Computed values

crystal	symmetry	system	method	remark	result
Ga<sub>2</sub>S<sub>3</sub>	Imm2, orthorhombic	-0.5% (001) biaxial strain	LDA	-	energy relative to the unstrained structure 0.395 meV/atom; mean biaxial stress (tension positive) -0.432 GPa
GaIn<sub>3</sub>Se<sub>4</sub>	R3m, rhombohedral	+1.5% (0001) biaxial strain	rVV10	-	energy relative to the unstrained structure 2.935 meV/atom; mean biaxial stress (tension positive) 1.044 GPa
chalcopyrite GaCuTe<sub>2</sub>	-	uniaxially strained by +1.5% along [110]	MACE-MPA-0+D3(BJ) (machine-learned potential)	-	energy relative to the unstrained structure 1.215 meV/atom; stress along the uniaxial loading direction (positive for tension) 0.952 GPa
α-LiIO<sub>3</sub>	-	+1.6% biaxial strain in (0001), no Poisson relaxation	r2SCAN	-	energy relative to the unstrained structure 2.528 meV/atom; mean biaxial stress (tension positive) 1.830 GPa
Ge<sub>2</sub>SiC	Pmm2, orthorhombic	+3% biaxial strain in (001), no Poisson relaxation	r2SCAN+D3(BJ)-ATM	doubtful: the k-mesh, or the interpolation on it, may be too coarse	energy relative to the unstrained structure 21.86 meV/atom; mean biaxial stress (tension positive) 6.936 GPa
Al5P3As2	R3m	+2.4% biaxial strain in the (0001) plane, other dimensions held	PBEsol	-	energy relative to the unstrained structure 14.32 meV/atom; mean biaxial stress (tension positive) 4.305 GPa
SiP	P-3m1	-1% biaxial strain in the (0001) plane	rev-vdW-DF2	-	energy relative to the unstrained structure 2.464 meV/atom; mean biaxial stress (tension positive) -1.932 GPa
Mg2C3	Pnnm	-3.6% biaxial strain in the (001) plane	r2SCAN+rVV10	-	energy relative to the unstrained structure 20.86 meV/atom; mean biaxial stress (tension positive) -7.191 GPa
CoW	Pmma, orthorhombic	+1.5% (001) biaxial strain	PET-MAD-S 1.6 (machine-learned potential)	-	energy relative to the unstrained structure 9.017 meV/atom; mean biaxial stress (tension positive) 7.328 GPa
L-Mg<sub>2</sub>NF	-	+2% biaxial strain in (110), no Poisson relaxation	PET-OMat-S (machine-learned potential)	-	energy relative to the unstrained structure 7.012 meV/atom; mean biaxial stress (tension positive) 4.767 GPa
Zn<sub>5</sub>STe<sub>4</sub>	R3m, rhombohedral	+2.25% [11-20]/[0001] shear strain	PBEsol	-	energy relative to the unstrained structure 0.903 meV/atom; τ 0.492 GPa
ZrIn<sub>2</sub>F<sub>6</sub>	C2/m, monoclinic	+2% axial strain along [100] at fixed cross-section	r2SCAN+SOC	-	energy relative to the unstrained structure 0.956 meV/atom; stress along the uniaxial loading direction (positive for tension) 0.769 GPa